PbBaS2 (P21/c, #14)
functional: PBE
formation energy: -1.34 eV per atom

ScGe (Cmcm), (010) surface, 5.1 Å film
functional: LDA
work function: 3.23 eV